Crystal  Symmetry  Theory  Result
Zn24InGa23O24N24  Cm  r²SCAN  ΔE_f -1.07 eV/atom
ZnPrCsSe3 (130) surface  Cmcm, no. 63  r2SCAN+rVV10  surface energy per unit area 0.40 J/m^2